First-principles data

- Ti2MoGe2Si4 (space group C222), Ga substituting for Ge, 1 in 8: DFT-r2SCAN energy of substitution -0.07 eV
- WZrBaN4 (space group P21/m), neutral nitrogen vacancy (VN) (site 2 of 3), 28-site supercell: DFT-HSE06 calculated maximum bandgap in the neighbourhood of the Fermi energy 1.077 eV, calculated E_LUMO − E_HOMO 0.626 eV, total spin moment per cell 1 μB, largest on-site spin moment 0.129 μB
- NiCo8Fe2Mn (space group Cmm2), neutral cobalt vacancy (VCo) (next to 8 Co, 2 Fe and 2 Mn), supercell size: 36 atoms, reference: pure elements: DFT-r2SCAN E_form 1.81 eV
- MgTl2Cl4 (space group C2/m), O substituting for Cl (2-fold site), 12.5% O: DFT-r2SCAN calculated E_LUMO − E_HOMO 1.264 eV